Q: What does r2SCAN+rVV10 give for Rb4Au2BiP in Amm2, #38?
A: The average volume per atom is 34.5 A^3/atom.

Q: What does r2SCAN+rVV10 give for Tl4SeS2 in Cmcm?
A: The α_s (opaque sample) is 67 %, the visible light transmittance of a 10 nm film is 46 %, the hyperbolic spectral bandwidth Δ(ħω) is 0.00 eV and the avg. Im ε_inter for λ from 800 to 2500 nm is 6.5.

Task: estimate the r2SCAN result for PaFeSi in Cmcm, #63.
Answer: real part of the dielectric constant at a wavelength of 633 nm 4.3 and imaginary part of the dielectric constant at a wavelength of 633 nm 26

Q: What does r2SCAN give for Sc2WO6 in P42/mnm, #136?
A: The shear elastic modulus is 94.1 GPa, the tensile modulus is 244 GPa, the negative ratio of transverse to axial strain is 0.30, the density is 5.82 g/cm3, the K is 199 GPa and the universal elastic anisotropy index is 1.6.

Q: What does r2SCAN+rVV10 give for C15H18N2O4 in P-1?
A: The average volume per atom is 8.8 A^3/atom.

Task: estimate the r2SCAN+rVV10 result for CaPbSn2Cl8 in P-1, #2.
Answer: nearest-neighbour bond length d(Sn–Cl) 2.62 Å, nearest-neighbour bond length d(Ca–Cl) 2.74 Å and nearest-neighbour bond length d(Pb–Cl) 2.86 Å

Q: What does r2SCAN give for Gd3RuO7 in Cmcm, #63?
A: The m_e* is 8.10 m_0.

Q: What does HSE06 give for MgAg4As2 in R-3m, #166?
A: The calculated bandgap is 0.00 eV.